First-principles data

- beta-V2O5, potassium at the vanadium position (9-fold site), substitution level 1/8: rVV10 mean nearest-neighbor distance dNN of the dopant site 2.601 Å, ΔV/V (per-atom volumes) 19.63 %
- Br6 Cs2 V1 (#225), tellurium at the bromine position, substitution level 1/24: r²SCAN mean nearest-neighbor distance dNN of the dopant site 2.555 Å, ΔV/V (per-atom volumes) 1.507 %
- C1 Ge7 (#6), gallium at the germanium position (site 3 of 7), substitution level 1/28: r²SCAN (remark: doubtful) mean nearest-neighbor distance dNN of the dopant site 2.023 Å
- tetragonal PbTiO3 (#99), arsenic at the oxygen position (1-fold site), substitution level 1/18: r²SCAN mean nearest-neighbor distance dNN of the dopant site 2.388 Å
- Ge2 Sn1 Yb2 (#127), zinc at the germanium position, substitution level 1/12: r²SCAN mean nearest-neighbor distance dNN of the dopant site 2.497 Å, ΔV/V (per-atom volumes) -0.389 %